Simulation summary

RPBE ΔSCF on r2SCAN+rVV10 geometries gives a surface Co atom (bonded to 9 Co, and to 2 C of the adsorbate; 0.2 Å above the adsorbate-free surface's top heavy atom) beside intact adsorbed Mo(C6H6)2 on pristine cobalt (0001) substrate (surface coverage 1.19 nm⁻²) (remark: its lab check passed, but had no case like this; partly dissociated, with a bond stretched by over 18%; its calibration, in a metal, may not carry over; about the mean of a spin-split line) a Co 2p3/2 BE (vs. E_F, one-point calibration to experiment) of 778.13 eV.
HSE06 ΔSCF on r2SCAN+rVV10 geometries gives a Co atom (in CoHS; bonded to S, and to 2 O of the surface) of the adsorbed product of the step O-Co(C5H5)* + H2S → O-Co(SH)* + CpH (earlier: CoCp2 binds at O-H and loses Cp as CpH) on (101)-oriented α-cristobalite SiO2 with a single-silanol surface concentration of 4.9 × 10¹⁴ cm⁻² (surface coverage 0.61 nm⁻²) (remark: its lab check passed, but had no case like this; its calibration, in a metal, may not carry over; the product may have lower forms; less sure, as electrons probably drifted into a level that the hole pulls down; about the mean of a spin-split line; functionals disagree widely; less sure for a transition metal in a compound) a Co 2p3/2 binding energy (referenced to the vacuum level of the adsorbate-free surface, calibrated to one measured line) of 787.96 eV.
PBEsol ΔSCF on r2SCAN+rVV10 geometries predicts that a Co atom (bonded to H and 4 C, and to 3 Mo of the surface) of intact adsorbed dicobalt hexacarbonyl tert-butylacetylene on pristine molybdenum (110) substrate (surface coverage 0.65 nm⁻²) (remark: its lab check passed, but had no case like this; partly dissociated, with a bond stretched by over 18%; its calibration, in a metal, may not carry over; less sure for a transition metal in a compound) has a Co 2p3/2 BE (vs. E_F, one-point calibration to experiment) of 779.31 eV.
RPBE ΔSCF on r2SCAN+rVV10 geometries gives a surface Co atom (bonded to 7 Si, and to Cl of the adsorbate; 0.4 Å below the adsorbate-free surface's top heavy atom) beside intact adsorbed MoOCl4 on CoSi2(111) (bare, Si-Co-Si termination) (surface coverage 0.91 nm⁻²) (remark: its lab check passed, but had no case like this; partly dissociated, with a bond stretched by over 18%; its calibration, in a metal, may not carry over; at best metastable, as a reacted form is lower) a Co 2p3/2 BE (vs. E_F, one-point calibration to experiment) of 778.33 eV.